DFT results

| Formula | Symmetry | Case | Functional | Remark | γ_surf [J/m²] |
|---|---|---|---|---|---|
| UNi2In | Fm-3m | (110) surface, 9.0 Å film | LDA | - | 1.63 |
| Sc2Te3 | P21/m | (010) surface, 4.1 Å film | r²SCAN | - | 0.39 |
| Nb3Cr | Fm-3m, no. 225 | (110)-oriented surface, 9.0 Å thin film | PBEsol | - | 2.43 |
| LaAuO | P4/nmm | (101) surface, 7.0 Å film | r²SCAN | - | 0.69 |
| MgScRhPd | F-43m, no. 216 | (110)-oriented surface, 11.2 Å thin film | vdW-DF3-opt1 | doubtful: it includes the strain energy of another functional's geometry | 1.59 |
| ordered Ga0.5Al0.5P | R-3m, no. 166 | (11-20)-oriented surface, 7.7 Å thin film | PBEsol | - | 0.95 |
| PbGe2F6 | C2/m, no. 12 | (010)-oriented surface, 10.4 Å thin film | HISS+SOC | doubtful: it includes the strain energy of another functional's geometry | -0.01 |
| Hf2RuRh | P4/mmm, no. 123 | (110)-oriented surface, 9.1 Å thin film | MACE-MPA-0 (machine-learned potential) | - | 1.67 |
| PtNi3Si4 | P2_1/m, no. 11 | (010)-oriented surface, 5.1 Å thin film | r2SCAN+rVV10 | doubtful: it includes the strain energy of another functional's geometry | 2.07 |
| V4MoMn5 | P4/mmm, no. 123 | (101)-oriented surface, 11.2 Å thin film | LDA | doubtful: it includes the strain energy of another functional's geometry | 4.01 |
| SrNi2Ga2 | Fddd, no. 70 | (010)-oriented surface, 7.8 Å thin film | LDA | doubtful: it includes the strain energy of another functional's geometry | 1.25 |
| MnAl | I41/amd | (101) surface, 13.2 Å film | AM05 | doubtful: it includes the strain energy of another functional's geometry | 2.65 |
| Fr2NiCl6 | Fm-3m, no. 225 | (110)-oriented surface, 3.6 Å thin film | PET-MAD-S 1.6 (machine-learned potential) | - | 0.23 |
| EuCuOSe | P4/nmm, no. 129 | (100)-oriented surface, 3.9 Å thin film | PBEsol+SOC | - | 0.63 |
| RhCu5 | Cmmm, no. 65 | (100)-oriented surface, 3.7 Å thin film | HSE06 | doubtful: it includes the strain energy of another functional's geometry | 1.59 |
| LiMnIrO6 | P312, no. 149 | (11-20)-oriented surface, 10.0 Å thin film | BEEF-vdW | doubtful: it includes the strain energy of another functional's geometry | 0.44 |
| LiTaIrAl | F-43m, no. 216 | (110)-oriented surface, 6.5 Å thin film | vdW-DF-C09 | doubtful: it includes the strain energy of another functional's geometry | 2.73 |
| W4C3 | R-3m | (11-20) surface, 6.0 Å film | PET-OMat-S (machine-learned potential) | - | 2.26 |
| Ag2Zn3Ga2 | C2/m | (100) surface, 4.3 Å film | HSE06 | doubtful: it includes the strain energy of another functional's geometry | 0.83 |
| Ba8CuGa2 | C2/m, no. 12 | (110)-oriented surface, 10.8 Å thin film | PET-OMat-S (machine-learned potential) | - | 0.13 |
| iridium(IV) oxide | P4_2/mnm, no. 136 | (100)-oriented surface, 9.0 Å thin film | LDA | doubtful: it includes the strain energy of another functional's geometry | 2.74 |
| Ba2MgH6 | Fm-3m | (111) surface, 9.2 Å film | r²SCAN | - | 0.32 |
| LaAu2ZnGa2 | P-3m1 | (11-20) surface, 8.7 Å film | PBEsol | - | 1.08 |
| Fe2Nb2O7 | C2/m, no. 12 | (010)-oriented surface, 12.1 Å thin film | r²SCAN | - | 0.51 |